DFT results

crystal & space group & system & theory & remark & mean atomic volume [Å^3/atom] \\
\hline
NbMoCN & No. 187 & superlattice period 4 + 4 & DFT-PBEsol & - & 10.5 \\
Y$_2$C$_3$N$_6$ & No. 12 & - & DFT-r2SCAN & - & 12.7 \\
strontium calcium vanadium oxide SrCaVO$_3$ & No. 10 & superlattice period 1 + 1 & DFT-HSE06 & not the ground state & 13.3 \\
SnPtSSe3 & Cm & - & rev-vdW-DF2 & - & 23.1 \\